{"formula": "splitting of chemisorbed Ru(CH2CHCCH2) into a ruthenium adatom and adsorbed CH2CHCCH2 on Ru(10-15)", "xc": "RPBE//rev-vdW-DF2", "remark": "this method puts whole depositions too far uphill", "energy change of the surface reaction, each species adsorbed on its own [eV]": 0.09}
{"formula": "aqueous reaction CH3C(O)OOH + H16OSi10 (SMILES O[SiH]1[SiH]2[SiH2][SiH]3[SiH2][SiH]([SiH2]2)[SiH2][SiH]1[SiH2]3) → CH3COOH + H16O2Si10 (SMILES O[SiH]1O[SiH]2[SiH2][SiH]3[SiH2][SiH]([SiH2]2)[SiH2][SiH]1[SiH2]3)", "case": "un-ionized molecules at 1 M in pure water, without explicit solvation", "xc": "ωB97M-V/C-PCM//B3LYP-D4", "remark": "checked against only a few measurements", "ΔG_rxn at 25 °C [kJ/mol]": -502.8}
{"formula": "gas-phase reaction TiMe3 → TiMe2 + Me", "xc": "PBE0-D3(BJ)", "d_reactant(Ti-C), leaving ligand [Å]": 2.082, "total Wiberg-Mayer bond order to the dissociating ligand": 0.86, "relaxed stretching force constant of the bond being broken [N/m]": 181, "q_Bader(leaving ligand) in the reactant [e]": -0.55, "electronic dissociation energy with fragments kept at their geometries in the reactant [kJ/mol]": 307}
{"formula": "gas-phase ion-pair formation e⁻ + TaCl4(OSiMe3) → TaCl3(OSiMe3)⁺ + Cl⁻ + e⁻", "xc": "PBE0-D3(BJ)//ωB97X-D3(BJ)", "remark": "not checked against measurements", "E_th (thermochemical, 0 K) [eV]": 6.57}
{"formula": "hydroxylated α-Al2O3(0001), with 5.1 terminal OH and 5.1 bridging OH per nm²", "case": "reaction O-H* + SiMe3(NMe2) → O-SiMe3* + HNMe2 (first ligand exchange), surface cell area 1.37 nm²", "xc": "r2SCAN+rVV10", "ZPE correction to the activation barrier, relative to the adsorbed state [eV]": -0.04, "ΔZPE of the transition state relative to the separated reactants [eV]": -0.03, "zero-point energy correction to the adsorption energy before reaction [eV]": 0.02, "ΔZPE of reaction (separated reactants → separated products) [eV]": 0.07}
{"formula": "gas-phase dissociative ionization e⁻ + MoO2Cl(OiPr) → MoO2Cl + OiPr⁺ (rearranged) + 2 e⁻", "xc": "ωB97M-V//ωB97X-D3(BJ)", "remark": "not checked against measurements", "E_th (thermochemical, 0 K) [eV]": 9.76}
{"formula": "(2H)_O in low-density a-InGaZnO4 (density 5.53 g/cm³)", "case": "averaged over sites", "xc": "DD-PBE0 + transition-state theory with r2SCAN prefactors", "remark": "a learned potential made the glass; not checked against measurements", "log10 hop frequency per second over the lowest barrier taking two H bonded to metals to one H bonded to a metal plus a hydroxyl, charge 0, 100 °C": -8.4, "log10 hop frequency per second over the lowest barrier taking two H bonded to metals to one H bonded to a metal plus a hydroxyl, charge 0, 250 °C": -2.2, "log10 hop frequency per second over the lowest barrier taking two H bonded to metals to one H bonded to a metal plus a hydroxyl, charge 0, 400 °C": 1.3}
{"formula": "dissociative electron attachment to gas-phase RuF3Cl yielding RuF2Cl⁻ + F", "xc": "CCSD(T)//ωB97X-D3(BJ)", "remark": "not checked against measurements; a large triples correction; a ground state's spin is unsure", "E_th (thermochemical, 0 K) [eV]": -0.09}
{"formula": "hydrogenated amorphous silicon nitride (SiN:H) with 20% H (modelled as Si44N62H26)", "case": "one Xe atom, at one cell's bottleneck, in a ring of 9 Si and 9 N atoms, centred 1.68 Å from the nearest atom of the undisturbed glass, closest contact Xe to H 2.42 Å", "xc": "r2SCAN on r2SCAN+rVV10 geometries", "remark": "not checked against measurements; the glass is a bond-switching model", "activation energy of permeability (peak of the lowest-barrier path across the glass, gas-phase reference) [eV]": 3.62, "diffusion activation energy E_D (maximum along the most favourable pathway through the glass, measured from the most stable site) [eV]": 3.72}
{"formula": "a-InGaZnO (In:Ga:Zn = 1:1:2)", "case": "hydroxyl's O at an O vacancy holding two H (charge +2)", "xc": "HSE06 ΔSCF on r2SCAN geometries", "remark": "a learned potential made the glass; without the cell's charged background, about 0.2 eV higher per unit of positive charge; some sites include a lasting rearrangement of the glass", "avg. ΔBE(O 1s) (5 sites, vs. mean O BE of the defect-free film) [eV]": 1.72, "O 1s core-level binding energy shift relative to the O average in the defect-free film (minimum over 5 sites) [eV]": 1.30, "O 1s binding energy minus its mean over O atoms in the defect-free film, highest of 5 sites [eV]": 2.05}
{"formula": "*CH3CCH2 → *CH2CCH2 + *H on t-WSi2(112) (tetragonal phase, Si-terminated)", "xc": "harmonic transition-state theory on r2SCAN+rVV10//rev-vdW-DF2", "remark": "the same calculation in rev-vdW-DF2 missed its lab check on barriers", "base-10 logarithm of the forward reaction rate constant in s⁻¹ at 200 °C": 0.2, "base-10 logarithm of the forward reaction rate constant in s⁻¹ at 300 °C": 2.1, "base-10 logarithm of the forward reaction rate constant in s⁻¹ at 400 °C": 3.4, "log10 of the reverse rate constant in s⁻¹ at 300 °C, per site at unit coverages": 2.0}
{"formula": "Si at the grain boundary of a Σ7 (321)[-111] symmetric tilt bicrystal of fcc Ir", "case": "solute coverage of 1.21 nm⁻²", "xc": "RPBE", "remark": "the same calculation in r2SCAN missed its lab check", "minimum segregation energy over all sites, relative to the most stable bulk Ir site (negative if bound) [eV]": -0.90}
{"formula": "regular O atom near the interface of amorphous SiO2 on β-Ga2O3(-201)", "case": "5.8 Å into the amorphous SiO2 from interface 2, total charge +1, reaction: among the atoms of O-H, a step that breaks O-H and forms O-H", "xc": "HSE06", "remark": "one path at one site in one model; not checked against measurements", "reaction energy, ΔE [eV]": 0.32}
{"formula": "ZnO", "case": "O-site C, global-minimum configuration found for each charge state", "xc": "HSE06", "remark": "not checked against measurements", "P_min (q = 0), lowest principal value of the elastic dipole tensor P_ij (P > 0 for expansion) [eV]": 1.1, "second-largest principal component of the elastic dipole tensor for charge state 0 (positive if the defect expands the lattice) [eV]": 1.9, "largest principal value of the elastic dipole tensor in charge state 0 (positive for lattice expansion) [eV]": 5.7}
{"formula": "clean W(100) surface", "case": "one impact of a neutral 8 eV He atom, normal impact, in-plane distance from the aim point 0.70 Å for outermost-layer W and 1.64 Å for W at depth 1.5 Å, sample at 0 K, depths referenced to the topmost host atom, negative outward", "xc": "r2SCAN molecular dynamics", "remark": "one trajectory, not a mean", "shortest projectile–atom distance in the 19.8 fs snapshot [Å]": 2.03, "shortest projectile–atom distance in the 23.5 fs snapshot [Å]": 2.19, "shortest projectile–atom distance in the 30.5 fs snapshot [Å]": 2.28, "shortest projectile–atom distance in the 37.4 fs snapshot [Å]": 3.03, "shortest projectile–atom distance in the 40.8 fs snapshot [Å]": 3.33, "shortest projectile–atom distance in the 47.6 fs snapshot [Å]": 3.75}
{"formula": "an isolated pair of neutral Ga and As atoms", "case": "lowest electronic state found, head-on collision, by centre-of-mass energy", "xc": "scalar-relativistic PBE0", "remark": "not checked against measurements", "distance of closest approach at 1000 eV [Å]": 0.581, "distance of closest approach at 3000 eV [Å]": 0.4046}
{"formula": "RuAl", "sg": "Pm-3m, cubic", "xc": "r2SCAN", "Bader charge of Ru (on the site beside 8 Al and 6 Ru) [e]": -2.04, "Bader charge of Al (on the site beside 8 Ru and 6 Al) [e]": 2.04}
{"formula": "a vacancy of Hf in free-standing monolayer 1T-HfSe2", "xc": "r2SCAN+rVV10", "remark": "depends on the cell's size; not checked against measurements", "neutral defect formation energy (hcp hafnium reference) [eV]": 6.68, "neutral defect formation energy (Hf-rich) [eV]": 6.68, "neutral defect formation energy (Se-rich) [eV]": 2.27}
{"formula": "N on O's site in amorphous In-Ga-Zn oxide (In:Ga:Zn = 1:4:1)", "case": "at an O site originally bonded to Ga at 1.85 Å, Ga at 1.90 Å, Ga at 2.13 Å, Zn at 2.20 Å", "xc": "HSE06 (relaxed in HSE06)", "remark": "a learned potential made the glass; not checked against measurements, and a related check on crystals missed; the RPA puts such levels lower in energy; one site in one model; includes a lasting rearrangement of the glass", "E_CBM - E(−/+) [eV]": 0.87}
{"formula": "Si(110) covered with hydrogen except at the reacting site", "case": "band of the Si-H stretch of SiH bonded to three Si (one mode per cell) at the reacting site after the step Si2H5* → SiH* + SiH4(g) (at two bonded surface atoms (Si-Si2H5 and Si-H)), 1.3 nm² supercell", "xc": "r2SCAN+rVV10", "remark": "the product may have lower forms", "⟨d⟩ of the stretching bonds [Å]": 1.487, "Cartesian interatomic force constant along the bond [eV/Å²]": 16.3}
{"formula": "polar orthorhombic (Pca21) Hf0.5Zr0.5O2 with Ge on 6.25% of the cation sites and uncompensated vacancies on 1.56% of the O sites", "case": "stress-free, one quasi-random Hf15Zr15Ge2O63 cell, single domain, axis 1 the long one and 3 along the polarization as counted from fluorite", "xc": "r2SCAN+rVV10", "remark": "not checked against measurements", "stiffness tensor element c44 [GPa]": 82, "stiffness tensor element c55 [GPa]": 78, "stiffness tensor element c66 [GPa]": 114}
{"formula": "gaseous CH3CH2CH2CH3", "case": "10 Pa in 100 Pa of N2", "xc": "unimolecular rate theory on r2SCAN-D4//PBE0-D3(BJ)", "remark": "the same calculation in ωB97M-V missed its lab check on main-group rates; faster routes may be missing", "log10 of an upper bound on the total one-step unimolecular decomposition rate in s⁻¹ at 100 °C": -24.9, "log10 of an upper bound on the total one-step unimolecular decomposition rate in s⁻¹ at 200 °C": -15.3, "log10 of an upper bound on the total one-step unimolecular decomposition rate in s⁻¹ at 300 °C": -9.0, "log10 of an upper bound on the total one-step unimolecular decomposition rate in s⁻¹ at 400 °C": -4.7, "minimum possible temperature for the overall single-step unimolecular decomposition rate to reach 0.01 s⁻¹ [°C]": 490}
{"formula": "an isolated pair of neutral Ge and Zr atoms", "case": "lowest electronic state found, spin-unrestricted", "xc": "scalar-relativistic MP2", "remark": "unlike r2SCAN's", "excess of α over β electrons at an interatomic distance of 1.5 Å": 0.00, "excess of α over β electrons at an interatomic distance of 1.6 Å": 0.00, "excess of α over β electrons at an interatomic distance of 2.2 Å": 2}
{"formula": "the reaction Co(CH2CHCH)* → Co* + CH2CHCH* on Co/Si-terminated CoSi(100)", "xc": "harmonic transition-state theory on r2SCAN+rVV10//rev-vdW-DF2", "remark": "the same calculation in rev-vdW-DF2 missed its lab check on barriers; the energy of spin polarization is rev-vdW-DF2's; may be too high, as its change with spin is borrowed; the slab's lower magnetic state isn't used", "base-10 logarithm of the forward reaction rate constant in s⁻¹ at 200 °C": -3.9, "base-10 logarithm of the forward reaction rate constant in s⁻¹ at 300 °C": -1.0, "base-10 logarithm of the forward reaction rate constant in s⁻¹ at 400 °C": 1.0, "log10 of the reverse rate constant in s⁻¹ at 300 °C, per site at unit coverages": 5.0}
{"formula": "amorphous TiO2 with 4.1 OH per nm²", "case": "MoCl5 adsorbed, 1.46 nm² cell", "xc": "rev-vdW-DF2//r2SCAN+rVV10", "remark": "not checked against measurements; includes a surface proton's move; one patch of a glass that a learned potential made", "adsorption energy for molecular (undissociated) adsorption, negative if favorable [eV]": -1.21}
{"formula": "gaseous AlF", "case": "name: aluminium monofluoride", "xc": "ωB97M-V without VV10//ωB97X-D3(BJ)", "permanent electric dipole moment [D]": 1.66}
{"formula": "the gas-phase ion-pair formation e⁻ + GaMe(NHtBu) → Ga(NHtBu)⁺ + CH3⁻ + e⁻", "xc": "PBE0-D3(BJ)//ωB97X-D3(BJ)", "remark": "not checked against measurements", "E_th (thermochemical, 0 K) [eV]": 8.77}
{"formula": "La:ZrO2 in the antipolar Pbca phase, 12.5 cation% La, with compensating V_O on 3.12% of O sites", "case": "zero pressure, one Zr28La4O62 SQS", "xc": "PBEsol", "remark": "not checked against measurements; the polar phase is strongly distorted", "energy referenced to the polar Pca21 structure [meV per formula unit]": 3.1}
{"formula": "H-terminated 4H-SiC(000-1) (except at the reaction site)", "case": "reaction H(g) + F* → HF(g) (abstraction by a radical) at a surface C atom, a neighbouring C is H-terminated, 0.98 nm² supercell", "xc": "rev-vdW-DF2//r2SCAN+rVV10", "remark": "r2SCAN+rVV10 missed its lab check on barriers", "activation energy E_a measured from the adsorbed state [eV]": 0.36, "transition-state energy relative to the separated reactants [eV]": 0.27, "reverse activation energy relative to the adsorbed products [eV]": 2.34, "overall barrier height including desorption, max(E_j − E_i) over all states i and later states j [eV]": 0.48}
{"formula": "Ga2O3 in the amorphous phase", "case": "Ga atom (bonded to 4 O; 3.59 Å from the defect) at an O vacancy (charge 0; the missing O was bonded to 3 Ga; nearest metals Ga at 1.4 Å, Ga at 1.5 Å, Ga at 2.3 Å, Ga at 3.2 Å and Ga at 3.6 Å)", "xc": "r2SCAN", "remark": "not checked against measurements; a learned potential made the glass; with the core hole its sign may differ", "initial-state Ga 1s core-level shift (CLS) from the mean Ga binding energy in the defect-free film [eV]": -0.58, "defect-induced initial-state shift in the Ga 1s binding energy of the same atom [eV]": -0.25}
{"formula": "thermal ALD of RuSi on Ru/Si-terminated CsCl-type RuSi(110) from Ru(Me-amd)2(CO)2, then SiHCl3, then H2", "case": "doses: 10 Pa for 2 s then 100 Pa for 10 s then 100 Pa for 10 s, with 5 s purges, Me-amd: N,N'-dimethylacetamidinate", "xc": "a mean-field microkinetic model on optB88-vdW//rev-vdW-DF2 (worse than guessing on published processes)", "remark": "this model missed its lab check; growth from the precursor alone may be false; the model has no sink for the precursor's carbon, so any that stays limits growth; some by-products' volatility is assumed; saturation is unsure, as dense layers rebuild the surface; self-limited growth, off the film's composition", "net Ru GPC at 400 °C [atoms/nm²]": 1.3, "net Si GPC at 400 °C [atoms/nm²]": 0.38}
{"formula": "clean TiN(100)", "case": "reaction Mo(NMe2)4 → C8H23MoN4* + H* (by C-H scission, on the surface's metal atoms; Mo(NMe2)4 = tetrakis(dimethylamido)molybdenum) at a full inhibitor layer of aniline (bound by aniline → C6H6N* + ½ H2; 4.5 per nm²), less one molecule per cell,, in-plane cell area 1.78 nm², pressure of the gas 10 Pa", "xc": "transition-state theory on r2SCAN+rVV10", "remark": "not checked against measurements; from a constrained structure, not a true saddle; other bonds change too; with estimated vibrations", "lg(k_rev/s⁻¹), T = 250 °C": 7.2}